formula & symmetry & case & method & remark & result & lab value \\
\hline
TiZr3Sr4O12 & P-1 & O vacancy, Wyckoff 2i, x = 0.44, y = 0.49, z = 0.26, growth conditions giving the defect its lowest formation energy & r²SCAN with HSE06 band edges & further charges may be stable & formation energy with the Fermi level at midgap -2.64 eV & - \\
ZnBa2O3 & C2/c & Cr substitutional on Zn & r²SCAN with HSE06 band edges & - & number of unpaired electrons in the -2 charge state 4 & - \\
AgRb2As3Se6 & P2_1/c & Rb vacancy, 4e site at (0.08, 0.11, 0.23), most favorable growth conditions for the defect & r²SCAN+rVV10 with HSE06 band edges & - & formation energy with the Fermi level at midgap 0.38 eV & - \\
(001) warwickite-type MgGaO4B surface & - & half a plane of O termination above Ga, from the bulk band edges & DFT-HSE06 & - & IP 8.80 eV & - \\
(1-10) Ag2AsPSe4 surface & P1 & Ag termination above Se, from the bulk band edges & r²SCAN+rVV10 & - & IP 5.68 eV & - \\
(110) AuLaSe2 surface & Pbcm & 2 Se termination above LaSe & r²SCAN+rVV10 & - & vertical relaxation of surface selenium (negative towards the centre of the slab) 0.14 Å & - \\
(11-21) CdI2-type titanium(II) chloride surface & P-3m1 & half a plane of Cl termination above half a plane of Ti, half a plane of Cl and Cl & r²SCAN+U+rVV10 & - & calculated surface band gap 2.08 eV & - \\
(010) UAgCsTe3 surface & Cmcm & half a plane of Cs termination above 2 Te & r²SCAN+rVV10 & - & atom-projected moment m of the U atoms closest to the surface 2.19 μ_B & - \\
C28H22Cd3O20P4 & P-1 & - & r²SCAN+rVV10 & - & exfoliation energy 44.8 meV/Å²; E_exfol/atom 25 meV atom⁻¹; E_exf (unrelaxed layer) 56.1 meV/Å²; single-layer ionization energy (IE) 6.34 eV & - \\
rutile (titanium(IV) oxide) & - & (101) slab, O termination above Ti & DFT-r2SCAN & - & γ_surf 1.27 J/m^2 & TiO2 (rutile, P42/mnm): mean surface energy 2.2 J/m² (surface enthalpy) \\
ordered Ga0.75Al0.25P & P-43m & O substitutional on P, defect formation energy minimized over growth conditions & r²SCAN with HSE06 band edges & - & formation energy with the Fermi level at midgap 3.39 eV & - \\
delta′-strontium metasilicate & - & P substitutional on Si, Wyckoff position 4e at (0.45, 0.65, 0.12) & DFT-HSE06 & - & (1−/1+) thermodynamic transition level above the valence band edge 4.84 eV; (1−/1+) thermodynamic transition level below the conduction band edge 1.67 eV & - \\